Computed values

* CaGe2S2 (R-3m): r²SCAN with spin-orbit coupling inversion energy by r2SCAN (negative if inverted) -0.19 eV
* SrGeSF (R3̄m, #166): r²SCAN with spin-orbit coupling inversion energy by r2SCAN (negative if inverted) 0.01 eV
* In2Te3 (P-3m1): r²SCAN with spin-orbit coupling inversion energy by r2SCAN (negative if inverted) 0.39 eV
* Sc₂Te₃ (C2/m, #12): r²SCAN with spin-orbit coupling inversion energy by r2SCAN (negative if inverted) -0.08 eV
* Pb₆S₅ (C2/m, #12): r²SCAN with spin-orbit coupling inversion energy by r2SCAN (negative if inverted) -0.33 eV
* LiAl₂NbN₄ (P2/m, #10): r²SCAN with spin-orbit coupling inversion energy by r2SCAN (negative if inverted) -0.18 eV
* LiCa₂AlC₂ (Ibam, #72): r²SCAN with spin-orbit coupling inversion energy by r2SCAN (negative if inverted) 0.92 eV
* FeNiP₆ (C2/m, #12): r²SCAN with spin-orbit coupling inversion energy by r2SCAN (negative if inverted) -0.55 eV